Computed values

GFN1-xTB (tight binding) run on molybdenum selenide (MoSe2), sheet, ε_biax = -1% in plane finished: energy relative to the unstrained structure = 1.938 meV per atom, average in-plane stress (tensile positive) = -0.960 N/m
DFT (r2SCAN) run on alpha-Na2MoO4, +1% axial strain in the [001] direction finished: energy relative to the unstrained structure = 0.387 meV per atom, applied uniaxial stress (σ > 0 for tension) = 0.914 GPa
DFT (r2SCAN) run on Na3As-type Li3P, +3% (0001) biaxial strain finished: energy relative to the unstrained structure = 9.456 meV per atom, average in-plane normal stress (+ tensile, − compressive) = 3.221 GPa
DFT-PBEsol run on Sr2HfTiO6 in Pmm2, -3% biaxial strain in the (001) plane finished: energy relative to the unstrained structure = 23.76 meV per atom, average in-plane normal stress (+ tensile, − compressive) = -8.929 GPa
DFT-PBE run on ZrMnAuIn intermetallic in #99, +3% (110) biaxial strain, out-of-plane dimension fixed (remark: doubtful) finished: energy relative to the unstrained structure = 19.51 meV per atom
DFT-PBEsol run on TiNbN2 in P4/mmm, +1.6% uniaxial strain along [001] finished: energy relative to the unstrained structure = 4.435 meV per atom, applied uniaxial stress (σ > 0 for tension) = 9.307 GPa
MACE-MPA-0 (machine-learned potential) run on platinum cobalt germanide (Pt4Co2Ge3) in #38, -0.5% (001) biaxial strain finished: energy relative to the unstrained structure = 0.433 meV per atom, average in-plane normal stress (+ tensile, − compressive) = -0.979 GPa
DFT-PBEsol run on Cd4Hg4S7Se in #6, +1% (001) biaxial strain finished: energy relative to the unstrained structure = 1.200 meV per atom, average in-plane normal stress (+ tensile, − compressive) = 0.772 GPa